First-principles data

Q: What does r²SCAN+rVV10 give for EtSH adsorbed on Ru(0001), with a full layer of H in fcc hollows (molecular adsorption, coverage 0.99 nm⁻²)?
A: The shortest S-Ru bond length between adsorbate and surface is 3.18 Å.